First-principles data

SCAN gives hexagonal TaWN<sub>2</sub> [#187] a density of states within about 0.2 eV of the Fermi level of 0.391 states/eV per atom and a mean Fermi velocity of 5.837 10⁵ m/s.
PBEsol predicts that hexagonal FeCo<sub>2</sub>Ni [#187] has a density of states within about 0.2 eV of the Fermi level of 1.166 states/eV per atom, a mean Fermi velocity of 2.468 10⁵ m/s, a spin polarisation near the Fermi level of -52.01 %, a largest spin moment on one atom of 2.137 μB, a Drude plasma energy (mean over directions) of 5.451 eV and a Drude plasma energy (in the basal plane) of 5.659 eV.
WC predicts that Ni4SiGe3 [Pm] has a density of states within about 0.2 eV of the Fermi level of 0.284 states/eV per atom.
PBE gives trigonal SnCd<sub>2</sub>Se<sub>2</sub>Te [#164] (with the lattice vectors of SnGe<sub>2</sub>Se<sub>2</sub>Te) a density of states within about 0.2 eV of the Fermi level of 0.128 states/eV per atom.
PBEsol predicts that orthorhombic CoCu [#25] (-0.75% biaxial strain parallel to (001)) has a density of states within about 0.2 eV of the Fermi level of 1.071 states/eV per atom, a spin polarisation near the Fermi level of -68.67 %, a largest spin moment on one atom of 1.575 μB, an energy relative to the unstrained cell of 1.611 meV/atom and a mean in-plane stress, positive in tension of -2.683 GPa.
PBE gives K2Br3 [R-3c] (at 6 GPa) (remark: doubtful) a density of states within about 0.2 eV of the Fermi level of 0.557 states/eV per atom.
LDA gives rutile VO2 [P42/mnm] (at 10 GPa) a density of states within about 0.2 eV of the Fermi level of 0.735 states/eV per atom.
LDA gives hexagonal MoRu [#187] (+0.8% biaxial strain parallel to (0001)) a density of states within about 0.2 eV of the Fermi level of 0.927 states/eV per atom, a mean Fermi velocity of 4.997 10⁵ m/s, an energy relative to the unstrained cell of 3.672 meV/atom and a mean in-plane stress, positive in tension of 4.728 GPa.
r2SCAN gives CuGaAl [F-43m] a density of states within about 0.2 eV of the Fermi level of 0.256 states/eV per atom, a mean Fermi velocity of 12.46 10⁵ m/s, a shear modulus (Hill average) of 51.62 GPa, a Young's modulus (Hill average) of 132.9 GPa, an elastic constant C11 of 155.6 GPa and an elastic constant C12 of 78.68 GPa.
PBE predicts that monoclinic Au<sub>3</sub>PdSn<sub>4</sub> [#10] (+2% axial strain in the [100] direction) has a density of states within about 0.2 eV of the Fermi level of 0.337 states/eV per atom, an energy relative to the unstrained cell of 2.554 meV/atom and a uniaxial stress, positive in tension of 1.753 GPa.
PBEsol gives tetragonal TiWCo<sub>3</sub>Al<sub>3</sub> [#115] a density of states within about 0.2 eV of the Fermi level of 1.005 states/eV per atom, a spin polarisation near the Fermi level of -23.39 % and a largest spin moment on one atom of 0.782 μB.
PBE predicts that tetragonal LaInAs [#109] has a density of states within about 0.2 eV of the Fermi level of 0.405 states/eV per atom.
revPBE+SOC gives hcp lanthanum metal (+1% biaxial strain parallel to (0001)) a density of states within about 0.2 eV of the Fermi level of 1.723 states/eV per atom and a mean Fermi velocity of 3.700 10⁵ m/s.
WC predicts that tetragonal MnFeCo<sub>3</sub>Ni<sub>3</sub> [#99] has a density of states within about 0.2 eV of the Fermi level of 1.233 states/eV per atom, a spin polarisation near the Fermi level of 4.44 % and a largest spin moment on one atom of 2.641 μB.
PBEsol gives rhombohedral PdCoOS [#160] (remark: doubtful) a density of states within about 0.2 eV of the Fermi level of 0.396 states/eV per atom.
r2SCAN+D3(BJ) predicts that orthorhombic ScB<sub>3</sub>N<sub>4</sub> [#44] has a density of states within about 0.2 eV of the Fermi level of 0.139 states/eV per atom.